DFT results

monoclinic HfO₂, Sc at the Hf position neighboring Zr at the Hf position, spin-1/2 center with charge 0 and roughly C1 symmetry
functional: PBEsol on HSE06 geometries
total net spin on hafnium atoms: -0.04 electrons
total net spin on oxygen atoms: 1.05 electrons
total net spin on scandium atoms: -0.01 electrons
total net spin on zirconium atoms: 0.00 electrons